Calculated properties

Within TASK, N on O's site near the interface of amorphous SiO2 on amorphous InGaZnO4 (model 2) (1.5 Å into the a-InGaZnO4 from interface 1) (remark: one site in one model; a metastable level in HSE06; the defect moves or rebonds away from this site; includes a wider rearrangement of the stack; an unsure charge correction; the same calculation in HSE06 missed its lab check) is found to have a transition level above valence band of amorphous InGaZnO4 (+5/+4) of 1.20 eV.